Crystal & Symmetry & Case & Method & Remark & Workfunction [eV] \\
\hline
Nb₃MoCN₂ & Immm, no. 71 & (100) facet, 10.9 Å film & WC & - & 3.2 \\
LaZnRhGe₂ & I-4m2, no. 119 & (100) facet, 6.2 Å film & HSE06 & - & 3.7 \\
MnAl₂Ge & - & (001) surface slab, about 8 Å thick (on the ordered crystal's own axes), with Tl for the outermost Al & GGA-PBEsol & - & 3.8 \\
ScTiSi & - & (001) film, about 7 Å thick (on the ordered crystal's own axes) & HSEsol & doubtful & 3.1 \\